DFT results

Q: What does HISS give for a (1 1 0) slab of neptunium(IV) oxide (space group Fm-3m) (thickness t = 7.5 Å)?
A: The maximum site-projected spin moment is 2.616 Bohr magnetons.

Task: estimate the DFT-HSE06 result for a (1 0 0) slab of Cd2P4SiSn (space group I-4) (thickness t = 14.4 Å).
Answer: valence band maximum below the vacuum level 5.32 eV